Task: estimate the PBEsol+SOC result for the (001) surface of UPt (space group Cmcm) (9.9 Å film).
Answer: vacuum work function 3.87 eV

Q: What does AM05 give for the (111) surface plane of vanadium (V) (space group Fd3̄m, cubic) (t_film = 9.9 Å)?
A: The vacuum work function is 3.97 eV.
Experiment gives V (bcc, Im-3m) a work function of 4.3 eV (photoelectric emission).

Q: What does HSE12s give for a slab model of the (0001) surface of ZrSc₃ (t ≈ 8 Å, outermost Sc atoms replaced with Lu)?
A: The vacuum work function is 3.94 eV.

Task: estimate the HSE03 result for a CrV₈(100) slab (space group I4/mmm, tetragonal) (t_film = 13.3 Å).
Answer: vacuum work function 3.72 eV

Q: What does r2SCAN+SOC give for a PdScSi(112̄0) slab (space group P6̄m2, hexagonal) (t_film = 4.2 Å)?
A: The vacuum work function is 4.07 eV.

Q: What does TASK give for an Au₂Ca₅(001) slab (space group C2/c, monoclinic) (t_film = 11.4 Å)?
A: The vacuum work function is 2.42 eV.

Q: What does GGA-PBEsol give for the (101) surface of Rh2PdSi2 (space group P4/mbm) (10.3 Å film)?
A: The vacuum work function is 4.79 eV.

Q: What does WC give for a Cu₄Ag(101) slab (space group P4/nmm, tetragonal) (t_film = 10.7 Å)?
A: The vacuum work function is 4.29 eV.

Q: What does HSE12s give for an Al₂ZnSc₂(100) slab (space group P4/mbm, tetragonal) (t_film = 9.8 Å)?
A: The vacuum work function is 3.52 eV.

Q: What does rVV10 give for a 2D slab of ReMoS₃Se (space group P2/m, monoclinic) (3-layer) (remark: doubtful)?
A: The vacuum work function is 4.79 eV.

Task: estimate the GGA-PBEsol result for the (11-20) surface of PtNi3Cu2Al4 (space group P3m1) (6.0 Å film).
Answer: vacuum work function 4.73 eV

Q: What does GGA-PBEsol give for an Al₂Mo(001) slab (space group Cmcm, orthorhombic) (t_film = 9.2 Å)?
A: The vacuum work function is 4.41 eV.

Task: estimate the r²SCAN result for an Al₂IrCr(110) slab (space group Fm3̄m, cubic) (t_film = 4.2 Å).
Answer: vacuum work function 4.59 eV

Q: What does r2SCAN+D3(BJ)-ATM give for the (110) surface of Rh3Cu7 (space group C2/m) (10.5 Å film)?
A: The vacuum work function is 4.73 eV.

Task: estimate the r²SCAN result for the (010) surface of Nb3WMo6 (space group P21/m) (6.7 Å film).
Answer: vacuum work function 4.66 eV

Q: What does GGA-PBEsol give for a 2D slab of tantalum diselenide (TaSe₂)?
A: The vacuum work function is 5.48 eV.